According to DFT-r2SCAN, Si1 Zr2 (I4/mcm) has a density of 6.01 g/cm³, an energy above competing phases of -46 meV/atom, a cohesive energy of 6.17 eV/atom and a states at Fermi level of 0.44 per eV per atom. As measured, Si1 Zr2 (I4/mcm) has a density of 6.04 g/cm³ (Al2Cu type).
According to DFT-r2SCAN, Ac1 Al1 O6 Sr1 Ti1 (P4/nmm) has a density of 6.90 g/cm³, an energy above competing phases of -9 meV/atom and a cohesive energy of 6.59 eV/atom.
At the DFT-r2SCAN level, Ca4As2Se (R-3m) shows a density of 3.29 g/cm³, an energy above competing phases of 59 meV/atom and a cohesive energy of 3.96 eV/atom.
At the DFT-r2SCAN level, Cs1 O3 Pa1 (Fd3̄m) shows a density of 6.82 g/cm³, an energy above competing phases of -138 meV/atom and a cohesive energy of 6.42 eV/atom.
At the DFT-r2SCAN level, Ba8 Hf1 Ir4 O24 Ta3 (Pm3̄m) shows a density of 9.18 g/cm³, an energy above competing phases of 19 meV/atom, a cohesive energy of 6.27 eV/atom and a states at Fermi level of 0.17 per eV per atom.
At the DFT-r2SCAN level, Be1 P2 Rb2 Zn1 (Pmma) shows a density of 3.50 g/cm³, an energy above competing phases of 55 meV/atom and a cohesive energy of 2.77 eV/atom.
At the DFT-r2SCAN level, ordered Ge₀.₈₇₅Si₀.₁₂₅O₂ (Pmmm) shows a density of 6.02 g/cm³, an energy above competing phases of 29 meV/atom and a cohesive energy of 5.16 eV/atom.
At the DFT-r2SCAN level, Ba1 O4 Tm2 (Pnma) shows a density of 8.57 g/cm³ and an energy above competing phases of -4 meV/atom.
At the r²SCAN+U level, As2 Bi14 Mg3 Ni5 O48 (Cmmm) shows a density of 7.93 g/cm³, an energy above competing phases of 57 meV/atom and a states at Fermi level of 0.01 per eV per atom.
At the DFT-r2SCAN level, InGa3N4 (Pmn21) shows a density of 6.39 g/cm³, an energy above competing phases of 18 meV/atom and a cohesive energy of 4.23 eV/atom.
According to DFT-r2SCAN, Au12 C21 Si2 Ti28 (P1) has a density of 8.33 g/cm³, an energy above competing phases of 17 meV/atom, a cohesive energy of 6.23 eV/atom and a states at Fermi level of 0.32 per eV per atom.
According to r²SCAN+U+rVV10, W2Mo3O15 (P21) (no spin) has a density of 5.61 g/cm³.
According to DFT-r2SCAN, ordered Sr₀.₈Ca₀.₂O (P6₃/mmc) has a density of 4.73 g/cm³, an energy above competing phases of 59 meV/atom and a cohesive energy of 5.30 eV/atom.
At the DFT-r2SCAN level, S32 Ta3 V14 (P3̄m1) shows a density of 4.15 g/cm³, an energy above competing phases of 24 meV/atom and a cohesive energy of 4.85 eV/atom.
At the r²SCAN+U+rVV10 level, Cu1 O4 Y2 (Cmce) shows a density of 5.83 g/cm³ and an energy above competing phases of 11 meV/atom.
At the DFT-r2SCAN level, Ca1 H2 (Fm3̄m) shows a density of 1.76 g/cm³, an energy above competing phases of 27 meV/atom and a cohesive energy of 2.90 eV/atom. In the lab, Ca1 H2 (Pnma) shows a cohesive energy of 2.75 eV per atom. In the lab, Ca1 H2 (orthorhombic, Pnma) shows a density of 1.9 g/cm³ (calculated from unit cell).
According to DFT-r2SCAN, Li₂WO₄·H₂O (Cc) has a density of 3.77 g/cm³, an energy above competing phases of 29 meV/atom and a cohesive energy of 4.98 eV/atom.
According to DFT-r2SCAN, Ga1 Ni15 Sb2 W2 (R3̄m) has a density of 10.91 g/cm³, an energy above competing phases of 90 meV/atom, a cohesive energy of 4.73 eV/atom and a states at Fermi level of 0.64 per eV per atom.
At the DFT-r2SCAN level, CeFeGe2 (P-1) shows a density of 7.27 g/cm³, an energy above competing phases of 34 meV/atom, a cohesive energy of 4.61 eV/atom and a states at Fermi level of 0.53 per eV per atom.
At the DFT-r2SCAN level, GaTi17O36 (Cmmm) shows a density of 4.31 g/cm³, an energy above competing phases of 33 meV/atom, a cohesive energy of 6.61 eV/atom and a states at Fermi level of 0.11 per eV per atom.
According to r²SCAN+U, Ge1 Mo1 O5 (Cmcm) has a density of 4.91 g/cm³ and an energy above competing phases of 155 meV/atom.
At the DFT-r2SCAN level, Fe4 P4 Re3 W1 (Pmc2₁) shows a density of 12.90 g/cm³, a cohesive energy of 5.50 eV/atom and a states at Fermi level of 0.341 per eV per atom.
According to DFT-r2SCAN, Bi1 Sb3 Sc4 (Pm3̄m) has a density of 6.05 g/cm³, an energy above competing phases of 8 meV/atom, a cohesive energy of 4.30 eV/atom and a states at Fermi level of 0.15 per eV per atom.
According to DFT-r2SCAN, Mn4Fe4Si7 (I4/mmm) has a density of 5.74 g/cm³, an energy above competing phases of 116 meV/atom, a cohesive energy of 4.51 eV/atom and a states at Fermi level of 0.40 per eV per atom.